Computed values

When a neutral Ag vacancy (site 2 of 4) in intermetallic Ca₃Ag₈Ga (Cm, No. 8) (calculated in a cell of 36 atoms) is calculated with HSE06, the density of states within about 0.4 eV of the Fermi level is 0.344 states/eV per atom. We ran MS-PBEl on intermetallic LaPtAl (Pnma, No. 62) and found that its density of states within about 0.4 eV of the Fermi level is 0.544 states/eV per atom. We ran r²SCAN on Fe on the Al site (site 1 of 3) in intermetallic Pt₂NiAl₃ (P4̄m2, No. 115) (1/12 substitution) and found that its density of states within about 0.4 eV of the Fermi level is 0.482 states/eV per atom, its spin polarisation near the Fermi level is -6.57 %, its net spin moment of the cell is 3.995 μB and its largest spin moment on one atom is 3.404 μB. We ran vdW-DF3-opt2 on Bi on the Se site (next to 2 Ti and 1 Zr) in ordered Zr₀.₅Ti₀.₅Se₂ (P2/m, No. 10) (Bi doping level: 6.25%) and found that its density of states within about 0.4 eV of the Fermi level is 0.401 states/eV per atom. When a neutral Sb antisite on the Hf site (4-fold site) in hafnium antimonide (Hf₅Sb₃) (Fmmm, No. 69) (calculated in a cell of 32 atoms) is calculated with optPBE-vdW, the density of states within about 0.4 eV of the Fermi level is 0.483 states/eV per atom. We ran r2SCAN+SOC on a neutral Al vacancy in intermetallic LaZnAl (C2/m, No. 12) (calculated in a cell of 24 atoms) and found that its density of states within about 0.4 eV of the Fermi level is 0.578 states/eV per atom. We ran HSE06+D3(BJ) on Sb on the Ta site in WTaS₃Se (Cm, No. 8) (Sb doping level: 25%) and found that its density of states within about 0.4 eV of the Fermi level is 0.120 states/eV per atom. We ran r²SCAN on a neutral Ni vacancy (12-fold site) in nickel germanide (Ni₂Ge) (P6̄2m, No. 189) (calculated in a cell of 27 atoms) and found that its density of states within about 0.4 eV of the Fermi level is 0.441 states/eV per atom. We ran PBEsol on a neutral Ti vacancy in intermetallic Ti₆Ir₇Al₁₆ (Fm3̄m, No. 225) (calculated in a cell of 29 atoms) and found that its density of states within about 0.4 eV of the Fermi level is 0.596 states/eV per atom. When a neutral Ni antisite on the Al site in intermetallic MgNi₂Al (Fm3̄m, No. 225) (calculated in a cell of 32 atoms) is calculated with PBEsol, the density of states within about 0.4 eV of the Fermi level is 0.603 states/eV per atom. We ran HSE06 on a neutral Ni antisite on the Mo site in intermetallic MoNi₇ (Fm3̄m, No. 225) (calculated in a cell of 32 atoms) and found that its density of states within about 0.4 eV of the Fermi level is 0.452 states/eV per atom, its spin polarisation near the Fermi level is -2.05 %, its net spin moment of the cell is 20.92 μB and its largest spin moment on one atom is 1.239 μB. When Li on the Al site in beta1-AlCu₃ (Fm3̄m, No. 225) (1/8 substitution) is calculated with r²SCAN, the density of states within about 0.4 eV of the Fermi level is 0.260 states/eV per atom. We ran rVV10 on I substituting for Te (site 1 of 2) in NbMo3Se6Te2 (P3m1) (1 in 8) and found that its density of states within about 0.4 eV of the Fermi level is 0.373 states/eV per atom. When a neutral Al-on-Fe antisite in FeAl2 (Fd-3m) (24-atom cell) is calculated with HSE12s, the density of states within about 0.4 eV of the Fermi level is 0.336 states/eV per atom. We ran r2SCAN+D3(BJ)-ATM on a neutral B interstitial defect in intermetallic Mg₂PtPd₃ (Cmmm, No. 65) (calculated in a cell of 36 atoms) and found that its density of states within about 0.4 eV of the Fermi level is 0.402 states/eV per atom. When PtV₃S₇Te (R3m, No. 160) is calculated with LDA, the density of states within about 0.4 eV of the Fermi level is 0.727 states/eV per atom, the spin polarisation near the Fermi level is 12.30 % and the largest spin moment on one atom is 0.725 μB. When a neutral Sb antisite on the Ge site in GaGeSb (P3̄m1, No. 164) (calculated in a cell of 24 atoms) is calculated with r²SCAN, the density of states within about 0.4 eV of the Fermi level is 0.161 states/eV per atom. When Zr on the Ta site in L12 Rh₃Ta (1/8 substitution) is calculated with BLYP, the density of states within about 0.4 eV of the Fermi level is 0.665 states/eV per atom. When Al substituting for Pt in YPtCuGa2 (P4/nmm) (1 in 6) is calculated with PBEsol (remark: doubtful: it relaxed to a cell whose proportions differ from the given one's by over 8%), the density of states within about 0.4 eV of the Fermi level is 0.474 states/eV per atom. When Ir substituting for Sr in infinite-layer SrCuO2 (P4/mmm) (1 in 8) is calculated with MS-B86bl, the density of states within about 0.4 eV of the Fermi level is 0.157 states/eV per atom. When Na on the Nb site in niobium nitride (Nb₄N₅) (I4/m, No. 87) (1/16 substitution) is calculated with HSE12, the density of states within about 0.4 eV of the Fermi level is 0.091 states/eV per atom. When Sn on the Ga site in intermetallic Ir₃Ga₂Al (P4/mmm, No. 123) (1/8 substitution) is calculated with LDA (VWN) (remark: doubtful: the average over energy may be far from the value at the Fermi level itself, and can even change the other way), the density of states within about 0.4 eV of the Fermi level is 0.282 states/eV per atom. We ran MVS on Ni substituting for Pt in CePt2 (Fd-3m) (1 in 16) and found that its density of states within about 0.4 eV of the Fermi level is 0.973 states/eV per atom, its spin polarisation near the Fermi level is 46.23 %, its net spin moment of the cell is 7.659 μB and its largest spin moment on one atom is 1.088 μB. When Sb on the Ta site (13-fold site) in tantalum selenide (Ta₂Se) (P4/nmm, No. 129) (Sb doping level: 12.5%) is calculated with r2SCAN+D3(BJ) (remark: doubtful: the average over energy may be far from the value at the Fermi level itself, and can even change the other way), the density of states within about 0.4 eV of the Fermi level is 0.486 states/eV per atom. When Ge on the Al site in intermetallic AgAl₄ (C2/m, No. 12) (1/24 substitution) is calculated with r2SCAN+rVV10+SOC, the density of states within about 0.4 eV of the Fermi level is 0.342 states/eV per atom. When Al on the Ni site in intermetallic Fe₇Ni₂ (P3̄m1, No. 164) (1/8 substitution) is calculated with r²SCAN, the density of states within about 0.4 eV of the Fermi level is 0.678 states/eV per atom, the spin polarisation near the Fermi level is -58.85 %, the net spin moment of the cell is 81.39 μB and the largest spin moment on one atom is 2.919 μB. When a neutral O interstitial defect in intermetallic Mg₄La₂IrCu (Amm2, No. 38) (calculated in a cell of 24 atoms) is calculated with N12, the density of states within about 0.4 eV of the Fermi level is 0.596 states/eV per atom. We ran HSE12s on a neutral Pd vacancy (7-fold site) in Ca3Pd7Ag2 (C2/m) (36-atom cell) and found that its density of states within about 0.4 eV of the Fermi level is 0.266 states/eV per atom. When Pt₂MoSi₂Ge (Pmc2₁, No. 26) is calculated with TM, the density of states within about 0.4 eV of the Fermi level is 0.236 states/eV per atom. We ran AM05 on Ag on the Bi site in intermetallic Au₅CuBi (P4/mmm, No. 123) (1/4 substitution) and found that its density of states within about 0.4 eV of the Fermi level is 0.336 states/eV per atom. We ran PBEsol on As substituting for Fe in Co2FeSi (Fm-3m) (1 in 8) and found that its density of states within about 0.4 eV of the Fermi level is 1.125 states/eV per atom, its spin polarisation near the Fermi level is -66.45 %, its net spin moment of the cell is 38.54 μB and its largest spin moment on one atom is 2.755 μB. We ran MVS on intermetallic Ba₂Mg₆Sn₃ (P6̄2m, No. 189) and found that its density of states within about 0.4 eV of the Fermi level is 0.302 states/eV per atom.